ZrSnSSe3 [Cm] by r2SCAN+rVV10 -> D(E) averaged from about 0.2 eV below to about 0.2 eV above E_F 0.151 states/eV per atom
La4NbAs2Te [P2/m] by DFT (PBEsol) -> D(E) averaged from about 0.2 eV below to about 0.2 eV above E_F 1.157 states/eV per atom, VRH shear modulus G 25.12 GPa, Young's modulus (Voigt–Reuss–Hill average) 66.13 GPa, Voigt-Reuss-Hill Poisson ratio ν_VRH 0.316, longitudinal wave velocity of the polycrystalline aggregate 3.779 km/s, transverse elastic wave velocity in the polycrystal 1.960 km/s
ScTaMoIr [F-43m] by DFT (LDA) -> D(E) averaged from about 0.2 eV below to about 0.2 eV above E_F 0.971 states/eV per atom, mean magnitude of the group velocity on the Fermi surface 3.286 10⁵ m/s
TiMo3 [R-3m] by optB88-vdW -> D(E) averaged from about 0.2 eV below to about 0.2 eV above E_F 0.798 states/eV per atom, mean magnitude of the group velocity on the Fermi surface 5.474 10⁵ m/s